TiN (space group Fm-3m), Re on Ti's site by PBEsol on r²SCAN geometries (remark: not checked against measurements) => defect formation energy of dissolved Re, chemical potentials fixed by bulk Re and bulk Ti 4.61 eV
a-InZnO (In:Zn = 1:1), O atom (of a hydroxyl; neighbours In at 2.07 Å (which has 5 O), In at 2.30 Å (6 O), In at 2.47 Å (6 O); H at 1.010 Å; 1.01 Å from the defect) at interstitial H (charge +1; as a hydroxyl; nearest metals In at 2.6 Å, Zn at 2.6 Å, In at 2.6 Å, In at 2.7 Å and In at 3.2 Å), 1 eV broadening, energy scale calibrated to ZnO's measured peak by LAK with a full core hole on r²SCAN geometries (remark: not checked against measurements; a learned potential made the glass) => absolute height of the 1st of 3 peaks in the oxygen K-edge absorption spectrum 0.82 Mb, O K-edge XANES peak height (absolute cross section, 2nd of 3 peaks) 1.10 Mb, O K-edge XANES intensity at the top of peak 3 of 3 (as a cross section) 0.83 Mb